compound  space group  functional  remark  result
C₁₂H₁₂ErNaO₁₂  C222₁  r²SCAN+rVV10  4f levels left out  linear pressure coefficient of Eg -103 meV/GPa; calculated derivative of the band gap with respect to ln V 3.93 eV; calculated slope of the minimum direct gap vs. ln(V/V0) 3.93 eV; B 38.3 GPa
Nd₂(SO₄)₃  C2/c  r²SCAN shifted to the HSE06 gap  4f levels left out  photon energy at which the direct absorption coefficient reaches 1 μm⁻¹ 7.39 eV; calculated optical absorption onset relative to Eg 0.08 eV; photon energy at which the direct absorption coefficient reaches 10 μm⁻¹ 7.73 eV; optical absorption coefficient for vertical transitions at a wavelength of 589 nm 0.00 per μm; theoretical maximum power conversion efficiency of a 0.5 μm thick solar cell from direct absorption 0.0 %
Ba3ZrNb4O15  P4bm  r2SCAN meta-GGA  -  electron occupation of the 5p subshell per barium atom 5.9; centroid of the occupied Ba 5p PDOS (E_VBM = 0) -10.76 eV; electron occupation of the 4d subshell per zirconium atom 1.8; centroid of the occupied Zr 4d PDOS (E_VBM = 0) -2.95 eV; electron occupation of the 4d subshell per niobium atom 2.5; centroid of the occupied Nb 4d PDOS (E_VBM = 0) -3.82 eV
Na2NiOsO6  P21/c  r²SCAN+U  -  me* at 11° from the (100) plane normal 1.8 m₀; me*[010] 2.6 m₀; effective mass of electrons at an angle of 11° to the crystallographic c axis 6.4 m₀
VSbSe4  C2/m  r²SCAN+rVV10  -  conduction-band effective mass 0.53 m₀
La₂Zn₃  Fdd2  r2SCAN meta-GGA  -  smallest zinc–zinc separation d_min 2.61 angstrom; distance between the nearest lanthanum and zinc atoms 3.14 angstrom
Ba₂Zn₃  Cmce  r2SCAN meta-GGA  -  density of states at the Fermi level 0.75 per eV per atom
Y₂Ni₄AlGe₃  P4̄m2  r2SCAN meta-GGA  -  real part of the dielectric function at 633 nm -3.0; ε2 at 633 nm 12